[transition-state theory on RPBE//r2SCAN+rVV10] (101) face of α-cristobalite (SiO2) bearing 4.9 single silanols (≡Si–OH) per square nanometre, reaction B-O-H* + ZnEt2 → B-O-ZnEt* + C2H6 (next cycle's ligand exchange; following O-H* + BCl3 → O-BCl2* + HCl and then O-BCl2* + H2O → O-BCl(OH)* + HCl and then O-BCl(OH)* + H2O → O-B(OH)2* + HCl; the grafted B is bonded to one O of the surface), 1.63 nm² cell (remark: r2SCAN+rVV10 missed its lab check on barriers): lg(r/s⁻¹) per vacant site for reaction from the gas phase at 100 °C and 1 Torr = -14.4, lg(r/s⁻¹) per vacant site for reaction from the gas phase at 200 °C and 1 Torr = -11.4, lg(r/s⁻¹) per vacant site for reaction from the gas phase at 300 °C and 1 Torr = -9.4, lg(r/s⁻¹) per vacant site for reaction from the gas phase at 400 °C and 1 Torr = -7.9
[transition-state theory on ωB97M-V//r2SCAN+rVV10] Ge(110):H, reaction GaCH3(g) + H* → GaH(CH3)* (insertion in a surface bond) at a surface Ge atom, 1.36 nm² cell (remark: not checked against measurements): log rate (base 10, s⁻¹ per free site) with the gas at 1 Torr as the initial state, at 300 °C = -5.1, log rate (base 10, s⁻¹ per free site) with the gas at 1 Torr as the initial state, at 400 °C = -3.9, log rate (base 10, s⁻¹ per free site) with the gas at 1 Torr as the initial state, at 500 °C = -3.1, log10 k_ads→TS (k in s⁻¹) at 300 °C = 3.9, log10 k_ads→TS (k in s⁻¹) at 400 °C = 5.2